1. AlSb [Pbam], (001) surface: r²SCAN+rVV10 γ_surf 0.67 J/m²
2. AgPd7Ca8 [Pm-3m], (110) surface: PBEsol γ_surf 0.77 J/m²
3. BaSeO3 [Cc], (010) surface: r2SCAN γ_surf 0.37 J/m²
4. K2ZnSiS4 [C2/c], (001) surface: r2SCAN γ_surf 0.16 J/m²
5. TiO2 [P4_2/nmc], (103) surface: r2SCAN γ_surf 0.56 J/m² [experiment: TiO2 (rutile, P42/mnm): mean surface energy 2.2 J/m² (calorimetry)]
6. Pt2LaSr7 [Cmmm], (110) surface: r2SCAN γ_surf 0.37 J/m²
7. Al4Y4O11 [P1], (001) surface: r2SCAN (remark: may be polar) γ_surf 1.79 J/m²
8. WMoSe2S2 [P-6m2], (10-15) surface: r²SCAN+rVV10 (remark: may be polar) γ_surf 1.11 J/m²
9. TiPt2O6 [Pbcn], (310) surface: r²SCAN+U γ_surf 1.35 J/m²
10. Cr2MnNiO6 [R3], (01-12) surface: r²SCAN+U (remark: may be polar) γ_surf 1.50 J/m²
11. Ba6CoSc2Ta3O18 [P-3m1], (01-11) surface, no spin: r²SCAN+rVV10 (remark: may be polar) γ_surf 1.72 J/m²
12. FeCaSbO5 [C2/c], (11-2) surface: r²SCAN+U (remark: may be polar) γ_surf 1.26 J/m²